Calculated properties

| Formula | Space group | Method | Result |
|---|---|---|---|
| LiZrPdAl | F-43m | PET-MAD-S 1.6+D3(BJ) (machine-learned potential) | G_Hill 61.57 GPa; VRH-averaged elastic modulus E 157.1 GPa; stiffness matrix element C11 169.4 GPa; stiffness matrix element C12 90.64 GPa; stiffness matrix element C44 83.10 GPa; VRH Poisson's ratio 0.276 |
| Ge₃SiO₈ | C2/m | PET-OMAD-S (machine-learned potential) | G_Hill 145.3 GPa; VRH-averaged elastic modulus E 361.8 GPa; VRH Poisson's ratio 0.245; longitudinal acoustic velocity (polycrystalline average) 8.652 km/s; aggregate shear-wave velocity VS 5.029 km/s; Debye temperature from elastic wave velocities 798.5 K |
| NaK₂AgO₂ | I4/mmm | PET-OMat-S (machine-learned potential) | G_Hill 12.08 GPa; VRH-averaged elastic modulus E 31.87 GPa; stiffness matrix element C11 46.35 GPa; stiffness matrix element C12 8.22 GPa; stiffness matrix element C13 12.84 GPa; stiffness matrix element C33 137.7 GPa |
| InScB₂N₄ | I4̄2m | DFT (PBEsol) | G_Hill 58.93 GPa; VRH-averaged elastic modulus E 162.2 GPa; stiffness matrix element C11 286.2 GPa; stiffness matrix element C12 173.6 GPa; stiffness matrix element C13 153.4 GPa |